compound  symmetry  system  functional  remark  result
Ti5Mo4  No. 164  -  r2SCAN  -  average volume per atom 16.1 Å³/atom
Mg3Pt3Cu2  No. 71  -  PET-OMat-S (machine-learned potential)  -  frequency of the lowest Γ-point optical mode (negative values denote imaginary frequencies) 67.80 cm⁻¹
Fe2Pd6CuAg  Cm  -  LDA  doubtful: it includes the strain energy of another functional's geometry  E_f 0.00 eV/atom
BaSrAu2S2F2  P4mm  -  PBEsol  -  E_f -1.91 eV/atom
cesium hexafluoroiodate(V)  No. 166  -  SevenNet-0 (machine-learned potential)  without LO-TO splitting  highest Γ-point phonon frequency 571 cm⁻¹
TaPd2Cu  No. 139  -  PBEsol  -  theoretical band gap E_g 0.00 eV
Fe6AlGe  P-6m2  spins ferromagnetic  r2SCAN  -  net magnetic moment μ 1.89 μ_B/atom
AgHg2GaS2Se2  No. 8  -  SevenNet-0+D3(BJ) (machine-learned potential)  -  frequency of the lowest Γ-point optical mode (negative values denote imaginary frequencies) 16.09 cm⁻¹
ZrTa2SiC4  P3m1  -  HISS  -  compression modulus 199 GPa
Hf2B3  Cmcm  -  PET-OMat-S (machine-learned potential)  without LO-TO splitting  highest Γ-point phonon frequency 757 cm⁻¹
K2AlGaS4  No. 5  fixed Rb2AlGaS4 cell  r2SCAN  doubtful: this method may have relaxed the cell to another structure than the given one  harmonic mean of the directional hole effective masses 2.628 m_0
CH3N3O2Se  No. 2  P = 4 GPa  TASK  -  theoretical lowest direct band-gap energy E_dir 4.397 eV